First-principles data

Task: estimate the r2SCAN meta-GGA result for one impact of a neutral 25 eV Ar atom on initially bare monoclinic HfO2(-111), after adding 10.7 HF per nm² (polar angle 0°, aim 0.1 Å from highest Hf, trajectory clearing an F at 1.5 Å above the top by 1.08 Å and an F at 0.9 Å above the top by 1.79 Å, T_slab = 0 K) (remark: not checked against measurements; a longer run might end differently; one trajectory, not a mean).
Answer: total-energy difference, final state (relaxed slab, departed species at rest) minus initial state (undisturbed slab, free projectile) 2.67 eV

Q: What does RPBE on r2SCAN geometries give for one impact of a neutral 25 eV Kr atom on rearranged form of amorphous SiO2 with F (incident along the normal, aimed at a point 0.1 Å from the highest Si atom, on a line that passes 0.89 Å from F 0.8 Å above the top and 0.10 Å from Si 0.4 Å below the top, slab at 0 K) (remark: not checked against measurements; one trajectory, not a mean; a learned potential made the glass)?
A: The total-energy difference, final state (relaxed slab, departed species at rest) minus initial state (undisturbed slab, free projectile) is 5.89 eV.

Task: estimate the r2SCAN+rVV10 on r2SCAN geometries result for one impact of a neutral 15 eV Ar atom on Si0.5Ge0.5(100)-2×1 passivated with one chlorine atom per dimer atom (polar angle 0°, aim 0.1 Å from highest Si, trajectory clearing Cl at 1.9 Å above the top by 0.64 Å and Si at the top by 0.10 Å, T_slab = 0 K) (remark: not checked against measurements; a longer run might end differently; one trajectory, not a mean).
Answer: total-energy difference, final state (relaxed slab, departed species at rest) minus initial state (undisturbed slab, free projectile) 3.16 eV

Q: What does PBEsol on r2SCAN geometries give for one impact of a neutral 25 eV Xe atom on (100)-oriented silicon with 13.5 × 10¹⁴ fluorine atoms/cm² added to its bare p(2×2) asymmetric-dimer surface (normal incidence, b(F) = 0.72 Å and b(Si) = 1.81 Å, with F 1.0 Å above and Si 0.2 Å below the top, Ts = 0 K) (remark: not checked against measurements; a longer run might end differently; one trajectory, not a mean)?
A: The total-energy difference, final state (relaxed slab, departed species at rest) minus initial state (undisturbed slab, free projectile) is 3.72 eV.